DFT results

CsSnSe3 (P-1)
functional: PBEsol
remark: without LO-TO splitting
top zone-centre optical mode: 241 cm-1